DFT results

Formula	System	Theory	Remark	Result
stepped Si(001)-(2×1) with rebonded SB steps, H-terminated except at the reaction site	reaction GeCl2(g) → GeCl2* (addition to dangling bonds; the Ge atom bridges the two sites) at the two atoms of the upper terrace's last dimer (bare Si and bare Si), 4.73 nm² slab cell	transition-state theory on HSE06-D3(BJ)//r2SCAN+rVV10	r2SCAN+rVV10 missed its lab check on barriers; a lower path may exist	common logarithm of the rate constant in s⁻¹ for the adsorbed reactant to cross the barrier at 400 °C 9.9; common logarithm of the rate constant in s⁻¹ for the adsorbed reactant to cross the barrier at 600 °C 10.5; common logarithm of the rate constant in s⁻¹ for the adsorbed reactant to cross the barrier at 800 °C 10.9; common logarithm of the rate constant in s⁻¹ for the adsorbed reactant to cross the barrier at 1000 °C 11.1
amorphous SiO2 with a surface OH concentration of 4.1 × 10¹⁴ cm⁻²	etch step (*O)3Si(OH) + HF(g) + MeOH(g) → (*O)3SiF + CH3OH(g) + H2O(g) (HF replacing OH, with MeOH as the proton's relay), one Si at the site coordinated before the step to O at 1.59, 1.61, 1.64 and 1.65 Å, 1.45 nm² simulation cell	transition-state theory on ωB97M-V//r2SCAN+rVV10 with a CCSD(T) cluster correction	r2SCAN+rVV10 missed its lab check on barriers; one patch of a glass that a learned potential made; one site of one small amorphous model; the products lie above the transition state; the surface is metastable, as it has a lower form	lg(k/s⁻¹) at 25 °C, reactant already adsorbed -5.8; lg(k/s⁻¹) at 250 °C, reactant already adsorbed 1.8; lg(k/s⁻¹) at 600 °C, reactant already adsorbed 5.8
otherwise clean Si0.5Ge0.5(001)-2×1, strained to the lattice of Si (−2.0%)	reaction BH* → B* + H* (decomposition of an adsorbed fragment; the group's H moves to a surface Si atom that is two bonds from its site) bridging the two atoms of one dimer (Si and Si), 2.36 nm² cell	transition-state theory on HSE06-D3(BJ)//r2SCAN+rVV10	r2SCAN+rVV10 missed its lab check on barriers; one random arrangement of the alloy	log10 of k in 1/s for the activated step at a temperature of 400 °C 0.2; log10 of k in 1/s for the activated step at a temperature of 600 °C 3.1; log10 of k in 1/s for the activated step at a temperature of 800 °C 4.9; log10 of k in 1/s for the activated step at a temperature of 1000 °C 6.2
otherwise clean GaN(10-10) surface	reaction CH3* + H* → CH2* + H2(g) (elimination from an adsorbed fragment; the group's H leaves with the other site's H) at two bonded surface atoms (Ga-CH3 and N-H), 1.32 nm² slab cell	transition-state theory on r2SCAN+rVV10	not checked against measurements	log10 of k in 1/s for the activated step at a temperature of 700 °C -9.2; log10 of k in 1/s for the activated step at a temperature of 900 °C -5.3; log10 of k in 1/s for the activated step at a temperature of 1100 °C -2.6